DFT results

- Au$_2$SnSb$_2$ (gold tin antimonide) in R$\bar{3}$m, rhombohedral: r²SCAN E$_f$ 0.0 eV atom⁻¹
- K$_5$PtAuO$_2$ (potassium platinum gold oxide) in P4/mmm, tetragonal: r2SCAN+rVV10 (remark: doubtful: it includes the strain energy of another functional's geometry) E$_f$ -0.8 eV atom⁻¹
- intermetallic Ba$_2$In$_5$Al$_3$ in P$\bar{4}$m2, tetragonal: GGA-PBEsol E$_f$ -0.3 eV atom⁻¹
- Hf$_4$Zr$_4$MoW$_3$Ir$_4$ in P$\bar{4}$3m, cubic: DFT-LDA E$_f$ -0.5 eV atom⁻¹
- Pt$_4$Se$_5$STe$_2$ in P1, triclinic: rVV10 E$_f$ -0.3 eV atom⁻¹
- In$_3$BiTe (indium bismuth telluride) in P2$_1$/m, monoclinic: PET-MAD-S 1.6 (machine-learned potential) (remark: doubtful: it relaxed to a cell whose proportions differ from the given one's by over 8%) E$_f$ -0.1 eV atom⁻¹
- ScInAlN$_3$ (scandium indium aluminum nitride) in C2/c, monoclinic: TM (remark: doubtful: it includes the strain energy of another functional's geometry) E$_f$ -1.0 eV atom⁻¹
- intermetallic Sc$_3$MnCu$_2$Pb$_3$ in Amm2, orthorhombic: PET-OMat-S (machine-learned potential) E$_f$ -0.2 eV atom⁻¹
- WSi in P4/nmm: DFT-LDA (remark: doubtful: it includes the strain energy of another functional's geometry) E$_f$ -0.3 eV atom⁻¹
- Na$_2$LiSc$_6$Nb$_3$N$_{12}$ in Fmm2, orthorhombic: r2SCAN+D3(BJ) E$_f$ -1.6 eV atom⁻¹
- RbAg2AuSe2 in C2/m: HSE E$_f$ -0.5 eV atom⁻¹
- Y$_2$Sc$_4$AsS$_5$ in P1, triclinic: HSE E$_f$ -2.0 eV atom⁻¹